Computed values

We ran r2SCAN on Rh6La2As3 (P-62m) and found that its states at the Fermi level is 0.62 per eV per atom. We ran r2SCAN on ZnV6 (R-3) and found that its mean Bader charge (V) is 0.13 e and its mean Bader charge (Zn) is -0.75 e.